compound; symmetry; system; expt.; functional; remark; result
CaLaSeS; P4mm; -; -; SevenNet-0 (machine-learned potential); -; formation enthalpy -2.03 eV atom⁻¹
AlAsS2; P2/c; at 6 GPa; -; DFT (PBEsol); -; density of states within about 0.2 eV of the Fermi energy 0.148 states/eV per atom
Ru3Ni; P4/mmm; -; -; PET-OMat-S (machine-learned potential); -; atomic volume 13.1 Å3/atom
CrHgO2; R-3m; -; -; DFT (PBEsol); -; magnetic moment 0.58 μB/atom
LiIr2AgO6; R3; +2% [11-20] uniaxial strain; -; vdW-DF-cx; -; calculated energy gap 0.00 eV
AgMnSi; P4/nmm; -; -; r2SCAN meta-GGA; -; calculated energy gap 0.00 eV
ZnCoO2; Pmmm; -; -; LDA+U; -; "hole effective mass (harmonic mean over directions) 1.450 m_e; maximum local spin moment 2.604 μ_B"
Ga2Al2AsSb3; Fmm2; -; -; PET-OMat-S (machine-learned potential); -; atomic volume 28.4 Å3/atom
InGa3Sb2As2; P3m1; -; -; PBEsol+D3(BJ); doubtful: it includes the strain energy of another functional's geometry; formation enthalpy -0.08 eV atom⁻¹
SnGeSeTe; R3m; -; -; mBEEF; -; hole effective mass (harmonic mean over directions) 0.121 m_e
Mg5Pd3; Cmmm; -; -; DFT (PBEsol); -; density of states within about 0.2 eV of the Fermi energy 0.370 states/eV per atom
HgInTeI; P3m1; -; -; MACE-MPA-0+D3(BJ) (machine-learned potential); -; "C44 8.62 GPa; ν_VRH 0.273"
CoPd5; R32; -3% biaxial strain parallel to (0001); -; TASK; doubtful: the run may have ended in a false, metastable or unconverged electronic or spin state; magnetic moment 0.66 μB/atom
LiZrRhGe; F-43m; -; -; DFT-LDA; doubtful; me* 6.27 m_e
Si; C2/m; +3.6% biaxial strain parallel to (010); unstrained Si (diamond, Fd-3m): highest zone-centre phonon = 520.2 cm⁻¹ (single crystal, 298 K, Raman scattering); GFN1-xTB (tight binding); without LO-TO splitting; maximum zone-center phonon frequency (no LO-TO splitting) 415 1/cm
Mn3Co3Ni2; Immm; +1% biaxial strain parallel to (100); -; DFT (PBEsol); -; "length of lattice vector a 2.880 Å; b 3.906 Å; cell parameter along the c axis 15.56 Å; theoretical density 8.710 g/cm^3; mean nearest-neighbour distance 2.404 Å; shortest Mn nearest-neighbour distance 2.385 Å"